Simulation summary

## L12 Pt3Sn (space group Pm-3m), +3.6% shear strain between [110] and [001]
HISS results
theoretical E$_{g}$: 0.00 eV

## Ga4Se3S (space group P63mc), +2.4% uniaxial strain along [1-100]
rev-vdW-DF2 results
theoretical E$_{g}$: 0.62 eV

## ZnNi$_{3}$S$_{4}$ (space group No. 215)
LDA results
theoretical E$_{g}$: 0.00 eV

## CaMgAg$_{3}$AuIn$_{2}$ (space group No. 8)
r²SCAN results
theoretical E$_{g}$: 0.00 eV

## C$_{34}$H$_{30}$N$_{4}$S$_{2}$ (space group No. 2), external pressure of 2 GPa
LDA results
theoretical E$_{g}$: 0.00 eV

## Ni$_{3}$Pd$_{3}$AgBi (space group No. 38), magnetic ordering: ferromagnetic
HISS results
theoretical E$_{g}$: 0.00 eV

## RbCl$_{3}$ (space group No. 166)
GW (G0W0 from PBE) results
theoretical E$_{g}$: 5.84 eV

## KAcCl$_{4}$ (space group No. 227)
revPBE0 results
theoretical E$_{g}$: 6.13 eV

## Sb$_{2}$GaP$_{2}$As (space group No. 71), external pressure of 10 GPa
HSE results
theoretical E$_{g}$: 0.00 eV

## Hf$_{3}$PtSe$_{8}$ (space group No. 1), (001) biaxial strain, ε = -2%
HSE06+D3 results
theoretical E$_{g}$: 0.91 eV

## In2ZrSe3 (space group P21/m), +2.4% biaxial strain in the (010) plane, other dimensions held
r²SCAN+rVV10 results
theoretical E$_{g}$: 0.30 eV

## Co$_{2}$Cu$_{3}$Al$_{4}$ (space group No. 47)
mBEEF results
theoretical E$_{g}$: 0.00 eV

## Pb$_{4}$SrTe$_{5}$ (space group No. 166), (0001) biaxial strain, ε = -1.6%
HSE results
theoretical E$_{g}$: 1.48 eV

## Si$_{6}$H$_{22}$N$_{2}$O$_{6}$P$_{2}$ (space group No. 14)
HSE06+D3(BJ) results
theoretical E$_{g}$: 5.08 eV

## Pb4CdS3Se2 (space group I4/mmm)
r²SCAN results
theoretical E$_{g}$: 0.60 eV

## BaCaZnSe$_{3}$ (space group No. 11)
HSE results
theoretical E$_{g}$: 2.78 eV

## NbW$_{2}$MoS$_{8}$ (space group No. 156), uniaxial [1$\bar{1}$00] strain of -2.4%
r²SCAN+rVV10 results
theoretical E$_{g}$: 0.00 eV

## C8H8ClNO6 (space group P-1), at 2 GPa
HSEsol results
theoretical E$_{g}$: 3.42 eV

## YScNb$_{3}$C$_{4}$ (space group No. 8), (001) biaxial strain, ε = +1.2%
HSE results
theoretical E$_{g}$: 0.00 eV

## Sr$_{4}$ZnCdSn$_{4}$O$_{2}$S$_{12}$ (space group No. 81)
r²SCAN+rVV10 results
theoretical E$_{g}$: 2.46 eV

## SrCuSb (space group P63/mmc)
HSE results
theoretical E$_{g}$: 0.41 eV

## Hg$_{2}$PbTe$_{3}$ (space group No. 36)
mBJ results
theoretical E$_{g}$: 1.50 eV

## Mn$_{16}$GaGe (space group No. 12)
r²SCAN-L results
theoretical E$_{g}$: 0.00 eV

## NaScAg$_{2}$Cl$_{6}$ (space group No. 146), external pressure of 3 GPa
DD-r²SCANH results
theoretical E$_{g}$: 5.65 eV